Simulation summary

Experiment gives unstrained Pt0.5Ni0.5 (alloy, disordered fcc, Fm-3m) a band gap of 0 eV (a metal, no gap). We ran WC on NiPt in Amm2 (+0.5% uniaxial strain along [001]) and found that its calculated electronic band gap is 0.00 eV.
We ran PBE0-1/3+SOC on Rb₂I₃BrF₂ in No. 38 (ordering with Amm2 symmetry, 0% of pairs unlike) and found that its calculated electronic band gap is 3.18 eV.
When Ga5AlAs4Sb2 in P3m1 is calculated with r2SCAN-L, the calculated electronic band gap is 0.00 eV.
When Pt₄CuAl₅ in No. 123 is calculated with GGA-PBEsol, the calculated electronic band gap is 0.00 eV.
When cubic CaVO3 in Pm-3m is calculated with optB88-vdW, the calculated electronic band gap is 0.00 eV.
When GaBrI₂ in No. 2 (under 4 GPa) is calculated with evGW@r2SCAN, the calculated electronic band gap is 3.65 eV.
We ran HSE06+D3(BJ) on HfZrSnS₃Se₃ in No. 8 and found that its calculated electronic band gap is 1.09 eV.
When Li₂Ti₇Nb₆O₃₀ in No. 143 (under uniaxial strain of -1.5% in the [11̄00] direction) is calculated with GGA-PBEsol, the calculated electronic band gap is 2.52 eV.